Simulation summary

When Hf(NO3)4 adsorbed on a full inhibitor layer of acetic acid (bound by AcOH → C2H3O2* + ½ H2; 6.7 per nm²), less one molecule per cell, on bare Cu(111) (1.48 nm² cell) is calculated with r²SCAN+rVV10, the d_min(O_molecule–Cu_surface) is 2.72 Å, the h(Hf) of the precursor above the uppermost heavy atom of the unperturbed layer is 2.3 Å and the Q_Bader(adsorbate) is -0.30 e.